[PET-MAD-S 1.6 (machine-learned potential)] tetragonal Zr4GaSb (P4/mcc, #124), H_i^0 defect, 24 atoms per supercell, pure elements as reference: formation enthalpy = -0.8 eV
[MACE-MPA-0 (machine-learned potential)] monoclinic Pt5Ag3 (Cm, #8), V_Pt^0 defect (site 3 of 3), Pt-rich limit, 32-atom supercell: formation enthalpy = 1.4 eV
[HSE06 hybrid DFT] hexagonal Nb2Ni3Si (P6_3/mmc, #194), V_Si^0 defect, 36 atoms per supercell, pure elements as reference (remark: doubtful: it includes the strain energy of another functional's geometry): formation enthalpy = 3.9 eV
[HSE06 hybrid DFT] monoclinic In7As2Sb5 (C2/m, #12), V_Sb^0 defect (site 2 of 3), 42 atoms per supercell, pure elements as reference (remark: doubtful: it includes the strain energy of another functional's geometry): formation enthalpy = 0.1 eV
[r²SCAN+D3(BJ)] trigonal Ga4Al4Se7S (P3m1, #156), V_Al^0 defect (site 2 of 4), 48 atoms per supercell, pure elements as reference: formation enthalpy = 2.8 eV
[r2SCAN meta-GGA] HfCoSn (P-62c), neutral Co-on-Hf antisite, 36-atom cell, from the pure elements (remark: doubtful): formation enthalpy = 2.5 eV
[r2SCAN meta-GGA] rhombohedral NaIrPb2O6 (R3, #146), Pb_Na^0 defect, 40 atoms per supercell, pure elements as reference: formation enthalpy = 1.4 eV
[PET-OMat-S (machine-learned potential)] rhombohedral TaNb4VN6 (R3, #146), v_Nb^0 defect (site 2 of 2), 48 atoms per supercell, pure elements as reference: formation enthalpy = 1.5 eV